Within r2SCAN meta-GGA, La2CuGa3 (Pmm2, no. 25) is found to have a states at the Fermi level per eV per atom of its element (La 5d) of 1.13, a states at the Fermi level per eV per atom of its element (La 4f) of 0.089, a states at the Fermi level per eV per atom of its element (Cu 3d) of 0.17, a states at the Fermi level per eV per atom of its element (Ga 4s) of 0.017 and a states at the Fermi level per eV per atom of its element (Ga 4p) of 0.64.